Task: estimate the optPBE-vdW result for the point defect Pb_In (site 3 of 6) in In3N2P (P3m1, No. 156) (sublattice concentration 1/18).
Answer: DOS near EF (about ±0.4 eV) 0.109 states/eV per atom

Q: What does DFT-HSE06 give for the (1 1 0) facet of Al2CuNi (Fm-3m, No. 225) (d_slab = 8.2 Å) (remark: doubtful: it includes the strain energy of another functional's geometry)?
A: The specific surface energy is 1.4 J/m².